Simulation summary

ZnCd3SSe2Te (Amm2) by DFT (PBEsol) => formation energy -0.50 eV per atom
PtSnTe (Pca21) by r²SCAN+SOC (remark: doubtful: it includes the strain energy of another functional's geometry) => formation energy -0.54 eV per atom
arsenopyrite-type rhodium diphosphide by DFT (PBEsol) => formation energy -0.76 eV per atom
AlCo2Si2 (P-3m1) by HSE06 hybrid DFT (remark: doubtful: it includes the strain energy of another functional's geometry) => formation energy -0.36 eV per atom
Zr2CoGa3 (P63/mmc) by MACE-MPA-0 (machine-learned potential) => formation energy -0.55 eV per atom
WTi3Mo2C6 (C2/m) by r²SCAN+SOC (remark: doubtful: it includes the strain energy of another functional's geometry) => formation energy -0.57 eV per atom
Ag5SbZn (P4/mmm) by DFT (PBEsol) => formation energy 0.07 eV per atom
AuInSn (F-43m) by PET-OMat-S (machine-learned potential) => formation energy -0.19 eV per atom
HfTi7N4 (Imm2) by r²SCAN+SOC (remark: doubtful: it includes the strain energy of another functional's geometry) => formation energy -1.44 eV per atom
GaMg4Sn3Sr4 (Pm) by HSE06 hybrid DFT (remark: doubtful: it includes the strain energy of another functional's geometry) => formation energy -0.55 eV per atom
Mg2La3Au3Sn (Amm2) by r2SCAN meta-GGA => formation energy -0.81 eV per atom
Mg5Sr (P6/mmm) by vdW-DF-C09 (remark: doubtful: it includes the strain energy of another functional's geometry) => formation energy -0.07 eV per atom
Ag3Cu2Sc (Imm2) by PET-MAD-S 1.6 (machine-learned potential) => formation energy -0.10 eV per atom
Co4Ni3Cu3 (P3m1) by PET-OMat-S (machine-learned potential) => formation energy 0.05 eV per atom
NOTa (I41md) by HSE06 hybrid DFT => formation energy -1.97 eV per atom
Cs2PdS2 (Immm) by SevenNet-0 (machine-learned potential) => formation energy -0.84 eV per atom
Ta8SeS3 (I4mm) by r²SCAN+D3(BJ) => formation energy -0.67 eV per atom
ScCuSe2 (P2/m) by HSE06 hybrid DFT (remark: doubtful: it includes the strain energy of another functional's geometry) => formation energy -1.32 eV per atom
Rh3Ru11 (P3m1) by r2SCAN meta-GGA => formation energy 0.01 eV per atom
Al4Co10NiPt (Imm2) by DFT (PBEsol) => formation energy -0.26 eV per atom
FePdPt4 (P4/mmm) by vdW-DF2 (remark: doubtful: it includes the strain energy of another functional's geometry) => formation energy 0.08 eV per atom
FeIr2Mg (Fm-3m) by SevenNet-0 (machine-learned potential) => formation energy -0.17 eV per atom
CScY2 (C2/c) by DFT-LDA (remark: doubtful: it includes the strain energy of another functional's geometry) => formation energy -0.18 eV per atom
C2GaSeTi4 (P-6m2) by PET-MAD-S 1.6 (machine-learned potential) => formation energy -1.04 eV per atom